DFT results

Ga₄Au₃IrLa₂ (space group P-4m2) | r²SCAN | dNN(Au–Ga): 2.55 Å | dNN(Ir–Ga): 2.55 Å | dNN(La–Au): 3.33 Å